We ran LDA on Mn₂Fe₄Al₃In₃ (I4/mmm) (remark: doubtful: it includes the strain energy of another functional's geometry) and found that its energy of mixing ΔE_mix (reference states: MnFe₂Al₃ and MnFe₂In₃, both in space group P4/mmm) is 97.37 meV/atom. We ran GGA-PBEsol on MnFe₂Al₂In (I4/mmm) (remark: doubtful: the cell and its end members may not have kept one structure) and found that its energy of mixing ΔE_mix (reference states: MnFe₂Al₃ and MnFe₂In₃, both in space group P4/mmm) is 56.47 meV/atom. We ran MACE-MPA-0 (machine-learned potential) on Mn₂Fe₄AlIn₅ (I4/mmm) (remark: doubtful: the cell and its end members may not have kept one structure) and found that its energy of mixing ΔE_mix (reference states: MnFe₂Al₃ and MnFe₂In₃, both in space group P4/mmm) is 14.44 meV/atom.